[HISS] regular O atom near the interface of HfO2 on Si(001), 0.1 Å into the amorphous HfO2 from interface 2, the lower (001) face of Si against HfO2, total charge +1, reaction: H in a bond of the channel → H on the interface's O (remark: one path at one site in one model; an end point may not be fully relaxed; more than one step, with one saddle converged; the path dips below its end; not checked against measurements): reverse barrier = 1.14 eV
[r2SCAN meta-GGA] wurtzite AlN (P63mc), nearest-neighbor Ga_{Al}–N_{i} pair, lowest formation energy configuration for each q (remark: not checked against measurements): lowest principal value of the elastic dipole (positive if it expands the crystal) (charge +1, Fermi level at the valence band top) = 11.5 eV, middle principal value of the elastic dipole (positive if it expands the crystal) (charge +1, Fermi level at the valence band top) = 15.5 eV, highest principal value of the elastic dipole (positive if it expands the crystal) (charge +1, Fermi level at the valence band top) = 25.4 eV
[HSE06 hybrid DFT] monoclinic ZrO2 (P21/c), nearest-neighbor Al_{Zr}–Al_{Zr} pair, charge -1, spin 1/2, about C1 symmetry, nucleus: Zr with 7 O at 2.09 to 2.25 Å, 3.42 Å from the atom with the most spin (remark: this charge is never the stable one): net spin on the atom (in its Voronoi cell) = -0.003 electrons, net s spin on the atom (in its PAW sphere) = -0.001 electrons, net d spin on the atom (in its PAW sphere) = -0.002 electrons
[BEEF-vdW on rescaled rev-vdW-DF2 geometries] O migration (outward) at ZrSi2(021) (Si termination), axes c < a < b, 1.6×10¹⁴ O atoms/cm², most stable site 0–2.58 Å deep → most stable site on the surface (remark: not checked against measurements; a lower route may have been missed): overall barrier (without zero-point energy) = 0.89 eV